{"compound": "CdHgI4", "space_group": "P-4m2", "system": "-0.75% biaxial strain in the (001) plane", "method": "PBE+D3(BJ)", "unit cell dimension a [Å]": 4.367, "unit cell dimension c [Å]": 12.60, "density [g cm⁻³]": 5.669, "average nearest-neighbor distance [Å]": 2.824, "min. Hg–1NN distance [Å]": 2.833, "longest Hg bond length in the first coordination shell [Å]": 2.833}
{"compound": "In3AsSb2", "space_group": "Imm2", "system": "+1.5% (001) biaxial strain", "method": "DFT (PBEsol)", "unit cell dimension a [Å]": 4.581, "b [Å]": 13.73, "unit cell dimension c [Å]": 6.250, "density [g cm⁻³]": 5.599, "average nearest-neighbor distance [Å]": 2.713, "min. In–1NN distance [Å]": 2.650}